Within PBE+D3(BJ), an isolated sheet of 3R-MoS2 (5-layer) is found to have a calculated direct band gap of 1.454 eV. CdI2-type HfS2 was studied in HSE06@PBE, where its calculated direct band gap equals 2.824 eV. Within HSE06@PBE, the (11-20) SiSn surface (P3m1) (H-terminated 4.2 Å slab) is found to have a calculated direct band gap of 2.613 eV. Mo2S6W (Cm) was studied in HSE06@PBE, where its calculated direct band gap equals 1.466 eV.